1. Pd1 Se1 Te1 (P3m1, #156): DFT-r2SCAN magnetic moment per atom 0.00 Bohr magnetons per atom
2. C2H5O2N (P32): r²SCAN+D4 magnetic moment per atom 0.00 Bohr magnetons per atom
3. Cl2 F4 N2 O4 (P1, #1): PBE+D3 magnetic moment per atom 0.00 Bohr magnetons per atom
4. Cu1 Se3 Tl1 Zr1 (Cmcm, #63): DFT-r2SCAN magnetic moment per atom 0.00 Bohr magnetons per atom
5. Mo3 S4 Se2 (C2/c, #15): DFT-r2SCAN magnetic moment per atom 0.00 Bohr magnetons per atom
6. Al2 B2 Ba1 O7 (R32, #155): DFT-HSE06 magnetic moment per atom 0.00 Bohr magnetons per atom
7. Li1 N3 Zr2 (Cmcm, #63): DFT-r2SCAN magnetic moment per atom 0.00 Bohr magnetons per atom
8. SCl4 (Cmmm): r²SCAN+rVV10 magnetic moment per atom 0.00 Bohr magnetons per atom
9. Mo1 Re1 Ta2 (Fm-3m, #225): DFT-PBEsol magnetic moment per atom 0.00 Bohr magnetons per atom
10. ThGa2B2 (I4/mmm): DFT-r2SCAN magnetic moment per atom 0.00 Bohr magnetons per atom
11. Bi2 K1 Nb3 Sn2 (Fmmm, #69): DFT-r2SCAN magnetic moment per atom 0.00 Bohr magnetons per atom
12. Br2 Sb1 (C2/m, #12): r²SCAN+D4 magnetic moment per atom 0.00 Bohr magnetons per atom
13. Hf1 I2 (P21/m, #11): r²SCAN+rVV10 magnetic moment per atom 0.00 Bohr magnetons per atom
14. Pb1 S2 Zr1 (P63/mmc, #194): DFT-PBEsol magnetic moment per atom 0.00 Bohr magnetons per atom
15. Cu1 Sb2 Yb1 (P4/nmm, #129): DFT-r2SCAN magnetic moment per atom 0.00 Bohr magnetons per atom
16. C2 Ga2 Hf1 Nb3 (P3m1, #156): DFT-r2SCAN magnetic moment per atom 0.00 Bohr magnetons per atom